With DFT (r2SCAN), we obtain for Ga2Se3 (I41md, no. 109) an energy of formation of -0.69 eV per atom. Measurements on Ga2Se3 (phase not stated) find a formation enthalpy of -405.85 kJ/mol (298 K). With r2SCAN+rVV10, we obtain for ordered In0.875Ga0.125P (F-43m, no. 216) a net moment of 0.00 μB per atom. Calculations on Li2MoBr6 (R-3, no. 148) (element: Mo) with r2SCAN+U+V (U and V by linear response) yield a largest moment of an atom by r2SCAN+U+V of 1.65 μB. With DFT (r2SCAN), we obtain for SrPd2Al5 (P4mm, no. 99) a bulk modulus of 87 GPa.